{"compound": "ordered Ga₀.₅Al₀.₅", "space_group": "P4/nmm", "method": "r2SCAN meta-GGA", "D_calc [g/cm^3]": 4.81, "energy above the convex hull of competing phases [meV per atom]": 88, "energy of cohesion [eV/atom]": 3.13, "density of states at the Fermi energy [per eV per atom]": 0.35}
{"compound": "NbGaAl₂", "space_group": "I4̄m2", "method": "r2SCAN meta-GGA", "D_calc [g/cm^3]": 5.76, "energy above the convex hull of competing phases [meV per atom]": 22, "energy of cohesion [eV/atom]": 4.55, "density of states at the Fermi energy [per eV per atom]": 0.14}
{"compound": "Ba4Lu3HO7I2", "space_group": "Cmcm", "method": "r2SCAN meta-GGA", "D_calc [g/cm^3]": 6.73, "energy of cohesion [eV/atom]": 5.65}
{"compound": "LaIr₃B", "space_group": "R3m", "method": "r2SCAN meta-GGA", "D_calc [g/cm^3]": 15.25, "energy above the convex hull of competing phases [meV per atom]": 13, "energy of cohesion [eV/atom]": 6.98, "density of states at the Fermi energy [per eV per atom]": 0.50}
{"compound": "BaCa9Ir20", "space_group": "P-3m1", "method": "r2SCAN meta-GGA", "D_calc [g/cm^3]": 13.39, "energy above the convex hull of competing phases [meV per atom]": 33, "energy of cohesion [eV/atom]": 5.94, "density of states at the Fermi energy [per eV per atom]": 0.70}
{"compound": "ordered InW₁.₅Mo₁.₅S₃", "space_group": "P6̄", "method": "r2SCAN+rVV10", "D_calc [g/cm^3]": 7.45, "energy above the convex hull of competing phases [meV per atom]": 149, "energy of cohesion [eV/atom]": 5.27}
{"compound": "Sc₂₇GeN₂₄", "space_group": "P4/mmm", "method": "r2SCAN meta-GGA", "D_calc [g/cm^3]": 4.26, "energy above the convex hull of competing phases [meV per atom]": 16, "energy of cohesion [eV/atom]": 6.42, "density of states at the Fermi energy [per eV per atom]": 0.16}
{"compound": "AcCoAl", "space_group": "C2/m", "method": "r2SCAN meta-GGA", "D_calc [g/cm^3]": 7.62, "energy above the convex hull of competing phases [meV per atom]": 176, "energy of cohesion [eV/atom]": 4.14}
{"compound": "V₂W", "space_group": "Fmmm", "method": "r2SCAN meta-GGA", "D_calc [g/cm^3]": 11.16, "energy above the convex hull of competing phases [meV per atom]": 21, "energy of cohesion [eV/atom]": 5.81, "density of states at the Fermi energy [per eV per atom]": 1.04}
{"compound": "IrS2", "space_group": "P-3m1", "experiment": "IrS2 (Pnma): density = 8.43 g/cm³ (298 K)", "method": "optB86b-vdW", "D_calc [g/cm^3]": 8.23, "energy above the convex hull of competing phases [meV per atom]": 121, "density of states at the Fermi energy [per eV per atom]": 0.48}
{"compound": "Ti₂FeAl₃", "space_group": "P6₃/mmc", "method": "r2SCAN meta-GGA", "D_calc [g/cm^3]": 4.28, "energy above the convex hull of competing phases [meV per atom]": 45, "energy of cohesion [eV/atom]": 4.51, "density of states at the Fermi energy [per eV per atom]": 0.70}
{"compound": "ZnGeO₃ ilmenite", "method": "r2SCAN+rVV10", "D_calc [g/cm^3]": 6.30, "energy above the convex hull of competing phases [meV per atom]": 13, "energy of cohesion [eV/atom]": 4.65}
{"compound": "CH₃NH₃TlGe₂Cl₆", "space_group": "P1", "method": "r2SCAN+rVV10", "D_calc [g/cm^3]": 3.14, "energy above the convex hull of competing phases [meV per atom]": 31, "energy of cohesion [eV/atom]": 3.39}
{"compound": "K₂VTe₃O₁₂", "space_group": "R3̄m", "method": "r2SCAN+rVV10", "D_calc [g/cm^3]": 4.67, "energy above the convex hull of competing phases [meV per atom]": -1, "energy of cohesion [eV/atom]": 4.31}
{"compound": "LiRhSn", "space_group": "Cmcm", "method": "DFT (PBEsol)", "D_calc [g/cm^3]": 7.44, "energy above the convex hull of competing phases [meV per atom]": 54, "density of states at the Fermi energy [per eV per atom]": 0.35}
{"compound": "alpha-CoV2O6", "space_group": "C2/m", "method": "r2SCAN+U", "D_calc [g/cm^3]": 4.24, "energy above the convex hull of competing phases [meV per atom]": -4}
{"compound": "CuHg₃Be₃AlTe₈", "space_group": "P4̄", "method": "r2SCAN+rVV10", "D_calc [g/cm^3]": 6.55, "energy above the convex hull of competing phases [meV per atom]": 12, "energy of cohesion [eV/atom]": 2.93}
{"compound": "Al8Sb2Te9", "space_group": "P21", "method": "r2SCAN+rVV10", "D_calc [g/cm^3]": 4.50, "energy above the convex hull of competing phases [meV per atom]": 26, "energy of cohesion [eV/atom]": 3.48}
{"compound": "Li₂MnHfO₄", "space_group": "P4₁", "method": "r2SCAN+U", "D_calc [g/cm^3]": 6.13, "energy above the convex hull of competing phases [meV per atom]": 50}
{"compound": "Sr3Ga2SnGe3O14", "space_group": "P321", "method": "r2SCAN meta-GGA", "D_calc [g/cm^3]": 5.13, "energy above the convex hull of competing phases [meV per atom]": 2, "energy of cohesion [eV/atom]": 5.17}
{"compound": "MoRuBi₄", "space_group": "P2₁2₁2", "method": "r2SCAN+rVV10", "D_calc [g/cm^3]": 11.41, "energy of cohesion [eV/atom]": 3.57, "density of states at the Fermi energy [per eV per atom]": 0.043}
{"compound": "Pd₅Cu₂Ga", "space_group": "Pbam", "method": "r2SCAN meta-GGA", "D_calc [g/cm^3]": 10.85, "energy above the convex hull of competing phases [meV per atom]": 5, "energy of cohesion [eV/atom]": 4.22, "density of states at the Fermi energy [per eV per atom]": 0.25}
{"compound": "BaFeO2", "space_group": "P4/mmm", "method": "r2SCAN meta-GGA", "D_calc [g/cm^3]": 5.99, "energy above the convex hull of competing phases [meV per atom]": 92, "energy of cohesion [eV/atom]": 5.23, "density of states at the Fermi energy [per eV per atom]": 0.02}
{"compound": "NaSnP", "space_group": "P6₃mc", "method": "r2SCAN+rVV10", "D_calc [g/cm^3]": 3.80, "energy above the convex hull of competing phases [meV per atom]": -40, "energy of cohesion [eV/atom]": 3.11}
{"compound": "RbTl2BiSe3", "space_group": "P213", "method": "r2SCAN+rVV10", "D_calc [g/cm^3]": 6.96, "energy above the convex hull of competing phases [meV per atom]": 47, "energy of cohesion [eV/atom]": 2.97}
{"compound": "Li3In3SiTe4Se4", "space_group": "P2", "method": "r2SCAN+rVV10", "D_calc [g/cm^3]": 4.62, "energy above the convex hull of competing phases [meV per atom]": 26, "energy of cohesion [eV/atom]": 3.32}
{"compound": "Ag2GaCrSe4", "space_group": "C2", "method": "r2SCAN+rVV10", "D_calc [g/cm^3]": 5.64, "energy above the convex hull of competing phases [meV per atom]": 151, "energy of cohesion [eV/atom]": 3.39, "density of states at the Fermi energy [per eV per atom]": 0.18}
{"compound": "Ag₆Sn₆WSb₃Te₁₆", "space_group": "R3̄m", "method": "r2SCAN meta-GGA", "D_calc [g/cm^3]": 7.17, "energy above the convex hull of competing phases [meV per atom]": 82, "energy of cohesion [eV/atom]": 2.86, "density of states at the Fermi energy [per eV per atom]": 0.44}
{"compound": "Pb₂Te₃", "space_group": "C2/c", "method": "r2SCAN+rVV10", "D_calc [g/cm^3]": 7.74, "energy above the convex hull of competing phases [meV per atom]": 78, "energy of cohesion [eV/atom]": 3.03}
{"compound": "MgCdBe2Te4", "space_group": "I-4", "method": "r2SCAN+rVV10", "D_calc [g/cm^3]": 5.00, "energy of cohesion [eV/atom]": 3.21}
{"compound": "ordered CaHf₀.₅Ti₀.₅O₃", "space_group": "P2₁/c", "method": "r2SCAN+U", "D_calc [g/cm^3]": 5.59, "energy above the convex hull of competing phases [meV per atom]": 14}
{"compound": "V2O(PO4)", "space_group": "I41/amd", "method": "r2SCAN meta-GGA", "D_calc [g/cm^3]": 3.94, "energy above the convex hull of competing phases [meV per atom]": -2, "energy of cohesion [eV/atom]": 5.91, "density of states at the Fermi energy [per eV per atom]": 0.13}